According to DD-PBE0, an O vacancy holding one H in amorphous In-Ga-Zn oxide (In:Ga:Zn = 1:1:4) (mean over sites) (remark: a learned potential made the glass; not checked against measurements; some of its traps are shallow in r2SCAN, and may ionise in a larger cell) has a charge-state transition level (-/+) under the CBM of -0.32 eV and an E_C − ε(+1/-1) after any downhill hop in each charge state of -0.38 eV.
According to LAK on r²SCAN geometries, a Zn atom (bonded to 5 O at 1.96 to 2.11 Å) in amorphous InGaZnO_x (In/Ga/Zn molar ratio 2/2/1) (quenched, defect-free, sample ID 3) (remark: such values missed their lab check; a learned potential made the glass) has a ⁶⁷Zn quadrupole coupling constant (C_Q) of 30.6 MHz.
At the PBEsol (partly with r²SCAN force constants) + T-matrix and Boltzmann transport level, P on Si's site in β-Si3N4 (space group P63/m) (charge +1, no free-carrier scattering, 1e20 defects/cm³, averaged over directions) (remark: the same calculation in r2SCAN missed its lab check on dopants that give free carriers; the defect's scattering is probably a little low; this method makes the pure crystal's conductivity far too high) shows a lattice thermal conductivity κ_L at 300 K for a boundary mean free path of 20 nm of 22.2 W/m-K, a lattice thermal conductivity κ_L at 300 K for a boundary mean free path of 100 nm of 54.2 W/m-K and a lattice thermal conductivity κ_L at 300 K for a boundary mean free path of 1000 nm of 109 W/m-K.
At the rev-vdW-DF2 level, the splitting of CH₃NCH* into CH₃N* and CH* on the silicon-terminated (021) face of ZrSi₂ (c the shortest axis, b the longest) shows a r(C···N) of the scissile bond in the transition structure of 1.95 Å, a TS imaginary mode frequency with a frozen slab (absolute value) of 412 cm^-1, a net adsorbate charge at the transition state from Bader analysis of -1.99 e and a ZPE correction to the forward barrier of -0.09 eV.
At the r²SCAN+rVV10 level, (benzene)(1,3-cyclohexadiene)ruthenium adsorbed on bare (100) face of TiN (1.16 nm² periodic slab model) (remark: the adsorbed molecule has a nearly broken bond) shows a d(Ru_ads–N_surf), shortest of 2.07 Å, a d(H_ads–Ti_surf), shortest of 1.95 Å, a d(C_ads–Ti_surf), shortest of 2.53 Å, a maximum Ru-C bond elongation upon adsorption of 78 % and a sum of the Bader net atomic charges over the adsorbed molecule of -0.66 e.
At the HSE06 on r²SCAN+rVV10 geometries level, a free-standing (110) film of 6 cation layers cut from tetragonal (P42/nmc) HfO2 (indexed on a 3.6 × 3.6 × 5.2 Å cell, with 2 HCl taken up on each face per 26 Å² cell) (remark: not checked against measurements; it may have no barrier to the lower form; the bare film was held to its symmetry; sensitive to the arrangement of H; only metastable) shows an ionisation energy change ΔIE from the bare film (bulk band-edge reference, two-face average) of 0.63 eV.
According to B2GP-PLYP-D3(BJ)//ωB97X-D3(BJ), the gas-phase ion-pair formation e⁻ + RuCpCl(CO) → RuCl(CO)⁻ + Cp⁺ + e⁻ (remark: not checked against measurements) has a 0 K thermochemical threshold energy of 9.94 eV.
According to rev-vdW-DF2, the chain-breaking step C6* → 2 CCC* on the Si-terminated CoSi₂(111) slab (chain-C6: a chain of bare carbon atoms) (remark: the surface itself rearranges; a much lower path may exist) has a transition-state C–C bond length for the bond being broken of 2.08 Å, a TS imaginary mode frequency with a frozen slab (absolute value) of 458 cm^-1, a net adsorbate charge at the transition state from Bader analysis of -4.48 e and a ZPE correction to the forward barrier of -0.10 eV.
According to LAK on r²SCAN geometries, an O atom (neighbours Ga at 1.82 Å (which has 3 O), Zn at 1.93 Å (4 O), Zn at 1.93 Å (4 O); 2.76 Å from the defect) at an O vacancy (charge +1; the missing O was bonded to 1 In, 1 Ga and 1 Zn; nearest metals Ga at 1.7 Å, In at 2.3 Å, Zn at 2.4 Å, In at 2.9 Å and Zn at 3.2 Å) in amorphous InGaZnO_x (In/Ga/Zn molar ratio 4/2/3) (remark: not checked against measurements; a learned potential made the glass; it may ionize in a larger cell; this form is never the stable one in HSE06) has an A_iso(¹⁷O) of -65.9 MHz, a ¹⁷O hyperfine principal value (smallest in magnitude) of -56.5 MHz, a principal ¹⁷O HFCC (middle in magnitude) of -56.7 MHz and a largest-magnitude ¹⁷O A-tensor principal component of -84.4 MHz.
According to HSE06 on r²SCAN geometries, an O atom (bonded to 3 In; 3.61 Å from the defect) at an O vacancy holding one H (charge +1; as H on metal; the missing O was bonded to 4 In; nearest metals In at 2.0 Å, In at 2.1 Å, In at 2.2 Å, In at 2.8 Å and In at 3.7 Å) in amorphous InGaZnO_x (In/Ga/Zn molar ratio 4/1/1) (remark: such values missed their lab check; a learned potential made the glass) has a ¹⁷O quadrupolar coupling constant C_Q of 5.14 MHz.
At the r²SCAN+rVV10 level, W_2 on low-temperature (α) cristobalite SiO₂(101), 4.9 F·nm⁻² (lowest-energy geometry found, no chemical reaction with the support) (remark: this method missed its lab check; rests on an intact structure that is metastable against reacting with the surface; the flat form isn't level) shows a binding energy per atom relative to isolated adatoms (positive = bound) of 2.16 eV, a detachment energy of one atom to an isolated adatom of 4.32 eV, an energy per atom relative to the bulk metal of 5.94 eV and a binding energy per atom relative to free atoms (positive = bound) of 2.41 eV.
According to transition-state theory on rev-vdW-DF2//r²SCAN+rVV10, the reaction RuO4 → RuO3* + O* at a full inhibitor layer of butanethiol (bound by BuSH → C4H9S* + ½ H2; 5.7 per nm²) on pristine Ru(0001) (surface cell area 1.57 nm², p = 10 Pa) (remark: not checked against measurements; each molecule is taken to wait as the bound ion; from a constrained structure, not a true saddle; the adsorbed precursor is ionized, so this holds only at about one per cell; the inhibitors move aside, over an unknown barrier; the rate leaves out the wait in a deeper state, so may be far too fast; the top may be a constrained point on the way into the layer; with estimated vibrations) has a log10 k_fwd (k_fwd in s⁻¹, adsorbed reactant) at 250 °C of -2.9.
At the r²SCAN level, Ni migration by the vacancy mechanism in MoSi2 (space group I4/mmm) (on Mo's site, paired with a vacancy of Mo) shows a q_Bader(Ni) at the transition state of -0.36 e, a magnetic moment of Ni at the transition state of 0.0 μ_B, a V_rel (saddle point) of 5.7 Å3, a minimum Ni-Si distance at the transition state of 2.35 Å and a minimum Ni-Mo distance at the transition state of 2.87 Å.
At the dielectric-dependent range-separated hybrid r²SCAN level, an adatom of Al on free-standing monolayer 1T-SnSe2 (remark: a shallow level, mostly set by the cell's size; depends on the cell's size; such values missed their lab check) shows a charge-state transition level (0/+) referenced to the VBM of 1.60 eV, a charge-state transition level (0/+) under the CBM of 0.76 eV and a CTL (+1/0) w.r.t. vacuum of -5.45 eV.
According to HSE, the (Oᵢ + Al_{Ga}) complex in monoclinic Ga₂O₃ (lowest-energy structure taken separately for each charge) (remark: not checked against measurements) has a charge-state transition level (0/+) referenced to the VBM of 1.47 eV, a linear pressure coefficient of ε(+1/0) − E_VBM of -7 meV/GPa and a pressure dependence of the (+1/0) level depth below E_C, d(E_C − E_T)/dP of 53 meV/GPa.
At the rev-vdW-DF2 level, an ordered monolayer of the alcohol C4H10O (R-OH → RO* + H*, R = butyl, H* on a surface anion) on clean (111) facet of Cu₂O (packing density 4.84 molecules/nm², 3 per supercell) (remark: a non-stoichiometric surface may be more stable; not every molecule is bonded to the surface; protons moved, so the layer isn't quite the equation's product; includes a rearrangement of the surface) shows a number of gauche defects in the tails of 0 per cell, an average number of bonds to the surface of 0.67 per molecule and an average O–Cu bond length (molecule–surface) of 1.94 Å.
According to LDA, wurtzite AlN doped with 29.2% Sc on the cation sites (no applied stress, one SQS realization with cell contents Al₃₄Sc₁₄N₄₈) (remark: the same calculation in HSE06 missed its lab check) has a computed band gap E_g (counting any defect levels) of 3.24 eV.
According to ωB97M-V//ωB97X-D3(BJ), the gas-phase dissociative electron attachment e⁻ + RuMe3 → RuMe2⁻ + CH3 (remark: not checked against measurements; a ground state's spin is unsure) has a 0 K thermochemical threshold energy of 1.36 eV.
At the B2GP-PLYP-D3(BJ)//ωB97X-D3(BJ) level, the gas-phase dissociative electron attachment e⁻ + GeMe(OH) → Ge(OH)⁻ + CH3 (remark: not checked against measurements) shows a 0 K thermochemical threshold energy of 2.19 eV.
According to PBE0-D3(BJ)//ωB97X-D3(BJ), the gas-phase dissociative ionization e⁻ + InF3(PMe3) → InF2(PMe3) + F⁺ + 2 e⁻ (remark: not checked against measurements) has a 0 K thermochemical threshold energy of 22.13 eV.
According to GGA-PBEsol, Al₂Pd (space group Fm3̄m) (r2SCAN-relaxed structure) has a specific Sharvin conductance, (001) plane of 0.965 ×10¹⁵ S/m², a specific Sharvin conductance, (110) plane of 0.925 ×10¹⁵ S/m² and a specific Sharvin conductance, (111) plane of 0.977 ×10¹⁵ S/m².
At the ωB97X-D3(BJ) level, gaseous ReO3Cl⁺ (doublet, cation of: chlorotrioxorhenium) shows a max. Hirshfeld spin on any one O atom of 0.89 and a Cl Hirshfeld spin population of -0.02.
At the scalar-relativistic PBE0 level, a pair of neutral Sc and Cu atoms in vacuum (b = 0 trajectory on the lowest electronic state found, as a function of relative translational energy) (remark: not checked against measurements) shows a r_min(E = 1000 eV) of 0.514 Å and a r_min(E = 3000 eV) of 0.3487 Å.
At the HSE06-D3//r²SCAN+rVV10 level, butanal adsorbed on Si0.5Ge0.5(100)-(2×1), with one H on each dimer atom (coverage 0.82 per nm², reacted: C4H9O (with H from the surface, on Si)) (remark: not checked against measurements; one random arrangement of the alloy; other products may be lower) shows a reactive adsorption energy relative to the gas-phase molecule (negative = exothermic) of -2.03 eV.